Calculated properties

* monoclinic HfO<sub>2</sub>, B<sub>i</sub>, total magnetization (μB): 1 for q = -2, 0 for q = -3, metastable minimum for q = -3: r2SCAN meta-GGA (remark: one charge is never the lowest (negative U); the host also self-traps holes; such energies were too low in their lab check) vertical emission energy if radiative (hole capture at charge -3) 3.09 eV
* 4H-SiC [P63mc], Ga on Si's site, on the hexagonal site of Si, net spin 1 μB at charge 0 and 0 μB at charge -1: HISS (remark: such values missed their lab check) vertical emission energy if radiative (electron capture at charge 0) 2.76 eV, vertical photoionization energy (electron release from charge -1) 3.62 eV, vertical emission energy if radiative (hole capture at charge -1) 0.07 eV, vertical photoionization energy (hole release from charge 0) 0.92 eV
* c-Si, Cr<sub>Si</sub>, spin-polarized, total moment 2 μB at charge state 0 and 3 μB at charge state -1: DD-r2SCAN (remark: may be a broken-symmetry spin state; such values missed their lab check) vertical emission energy if radiative (electron capture at charge 0) 0.10 eV, vertical photoionization energy (electron release from charge -1) 0.38 eV, vertical emission energy if radiative (hole capture at charge -1) 0.76 eV, vertical photoionization energy (hole release from charge 0) 1.05 eV
* monoclinic ZrO<sub>2</sub>, Te<sub>O</sub>, 3-fold Zr-coordinated O site, mean distance 2.09 Å, total magnetic moment 0 μB for q = +2 and 1 μB for q = +1, metastable configuration for q = +1: HSE06 hybrid DFT (remark: it has rearranged away from the named sites; one charge is never the lowest (negative U); such energies were too low in their lab check) vertical emission energy if radiative (electron capture at charge +2) 0.41 eV, vertical photoionization energy (electron release from charge +1) 3.46 eV
* wurtzite GaN [P6<sub>3</sub>mc, No. 186], Sr<sub>Ga</sub>, spin-polarized, total moment 2 μB at charge state +1 and 1 μB at charge state 0: HSE06 hybrid DFT (remark: such energies were too low in their lab check) vertical emission energy if radiative (electron capture at charge +1) 2.37 eV, vertical photoionization energy (hole release from charge +1) 0.84 eV
* α-quartz SiO2 [P3221], Mg on Si's site next to interstitial H, net spin 0 μB at charge +1 and 1 μB at charge 0, in a metastable form at charge +1: HISS (remark: it has rearranged away from the named sites; a lower electronic state was found; such values missed their lab check) vertical emission energy if radiative (electron capture at charge +1) 1.28 eV, vertical photoionization energy (hole release from charge +1) 7.70 eV
* beta-Si<sub>3</sub>N<sub>4</sub>, Ir<sub>i</sub>, total magnetization (μB): 1 for q = -2, 0 for q = -3, metastable minimum for q = -3: DD-r2SCAN (remark: one charge is never the lowest (negative U); such values missed their lab check) vertical emission energy if radiative (electron capture at charge -2) 1.09 eV, vertical photoionization energy (electron release from charge -3) 2.55 eV, vertical emission energy if radiative (hole capture at charge -3) 4.40 eV, vertical photoionization energy (hole release from charge -2) 5.86 eV
* β-Ga<sub>2</sub>O<sub>3</sub> [C2/m, No. 12], Te<sub>O</sub>, 4-fold Ga-coordinated O site, mean distance 2.01 Å, total magnetic moment 0 μB for q = +6 and 1 μB for q = +5, metastable configuration for q = +5: DD-r2SCAN (remark: it has rearranged away from the named sites; the same atoms are lower as another defect; one charge is never the lowest (negative U); an unsure charge correction; the host also self-traps holes; such values missed their lab check) vertical emission energy if radiative (hole capture at charge +5) 0.48 eV